Calculated properties

Q: What does r²SCAN give for RbZn2BO3Cl2 (R32)?
A: The low-frequency dielectric constant is 5.

Task: estimate the HSE result for zinc-blende InN (-2.4% biaxial strain in the (001) plane).
Answer: calculated bandgap 0.5 eV
Measurements on unstrained InN (zincblende, F-43m) find a band gap of 0.61 eV (direct).

Q: What does PET-OMat-S (machine-learned potential) give for Li2BaSnTe2Se2 (Fmm2)?
A: The lowest optical phonon frequency at Γ (imaginary shown as negative) is 47.97 cm^-1.

Q: What does GGA-PBEsol give for trigonal calcium indium vanadium fluoride CaInVF$_6$ (P312, no. 149)?
A: The isotropic shear modulus μ (Hill approximation) is 9.95 GPa, the Young's modulus (Voigt–Reuss–Hill average) is 27.08 GPa, the C11 is 64.50 GPa, the C12 is 43.82 GPa, the C13 is 21.92 GPa and the C33 is 28.96 GPa.